Calculated properties

DD-PBE0 on HSE06 geometries predicts that a Pt substitutional complexed with a S substitutional in Si (silicon) (charge -1, spin 1/2, about Cs symmetry, nucleus: S with 2 Si at 2.20 Å and 1 Pt at 2.40 Å, part of the defect, 2.4 Å from the atom with the most spin) (remark: this charge is never the stable one; the isotropic part lacks core polarization) has an isotropic hyperfine parameter a for ³³S of -6.72 MHz and a dipolar part T of the ³³S hyperfine tensor (A∥ = A_iso + 2T) of -0.89 MHz.
HSE06 predicts that S substituting for O complexed with Zr substituting for Si in α-quartz silicon dioxide (P3221) (charge +1, spin 1/2, about C1 symmetry, nucleus: S with 1 Si at 2.13 Å and 1 Zr at 2.75 Å, part of the defect and with the most spin) (remark: the isotropic part lacks core polarization) has an isotropic hyperfine parameter a for ³³S of 19.1 MHz and a dipolar part T of the ³³S hyperfine tensor (A∥ = A_iso + 2T) of 83.9 MHz.
r²SCAN on HSE06 geometries predicts that a S-vacancy complex in diamond (carbon) (charge -1, spin 1/2, about D3d symmetry, nucleus: S with 6 C at 1.97 Å, part of the defect and with the most spin) (remark: the isotropic part lacks core polarization) has an isotropic hyperfine parameter a for ³³S of 1071 MHz and a dipolar part T of the ³³S hyperfine tensor (A∥ = A_iso + 2T) of -3.01 MHz.
PBEsol on HSE06 geometries gives S substituting for P complexed with a Ga vacancy in GaP (gallium(III) phosphide) (charge -1, spin 1/2, about Cs symmetry, nucleus: S with 3 Ga at 2.34 to 2.35 Å, part of the defect, 3.77 Å from the atom with the most spin) (remark: the isotropic part lacks core polarization) an isotropic hyperfine parameter a for ³³S of -0.67 MHz and a dipolar part T of the ³³S hyperfine tensor (A∥ = A_iso + 2T) of 0.45 MHz.
r²SCAN on HSE06 geometries gives S on C's site next to vanadium (V, which isn't a vacancy) on Si's site in 4H-SiC (P63mc) (4H polytype, charge +1, spin 1, on the quasi-cubic site of C and the quasi-cubic site of Si, about C3v symmetry, nucleus: S with 3 Si at 2.18 Å and 1 V at 2.31 Å, part of the defect, 2.31 Å from the atom with the most spin) (remark: the isotropic part lacks core polarization) an isotropic hyperfine parameter a for ³³S of -9.67 MHz and a dipolar part T of the ³³S hyperfine tensor (A∥ = A_iso + 2T) of -0.15 MHz.
DD-PBE0 on HSE06 geometries predicts that S substituting for Si in zinc-blende Si0.5Ge0.5 (F-43m) (an ordered alloy, charge +1, spin 1/2, about Td symmetry, nucleus: S with 4 Ge at 2.51 Å, part of the defect, 2.51 Å from the atom with the most spin) (remark: the isotropic part lacks core polarization) has an isotropic hyperfine parameter a for ³³S of 344 MHz and a dipolar part T of the ³³S hyperfine tensor (A∥ = A_iso + 2T) of 0.00 MHz.
PBEsol on HSE06 geometries gives S substituting for O complexed with S substituting for O in monoclinic hafnium dioxide (charge -1, spin 1/2, on the O site with 3 Hf at a mean 2.08 Å and the O site with 3 Hf at a mean 2.08 Å, about C1 symmetry, nucleus: S with 4 Hf at 2.40 to 3.09 Å and 1 O at 2.72 Å, part of the defect, 2.41 Å from the atom with the most spin) (remark: the isotropic part lacks core polarization) an isotropic hyperfine parameter a for ³³S of 2.93 MHz and a dipolar part T of the ³³S hyperfine tensor (A∥ = A_iso + 2T) of -0.26 MHz.